DFT results

- Ti3ReS8 (space group Pmm2, #25): PBE+D3(BJ) electronic density of states near the Fermi level (within about 0.4 eV) 0.363 states/eV per atom
- MoSiC2 (space group Ima2, #46): r2SCAN meta-GGA electronic density of states near the Fermi level (within about 0.4 eV) 0.427 states/eV per atom, E − E(R3m ordering) 58.97 meV atom⁻¹
- Ga2B4N5As (space group P3m1, #156): PBE+D3 electronic density of states near the Fermi level (within about 0.4 eV) 0.183 states/eV per atom
- Co6ZrSiGe5 (space group P6mm, #183), (0001) in-plane biaxial strain of +3%: DFT (PBE) (remark: doubtful: the average over energy may be far from the value at the Fermi level itself, and can even change the other way) electronic density of states near the Fermi level (within about 0.4 eV) 0.712 states/eV per atom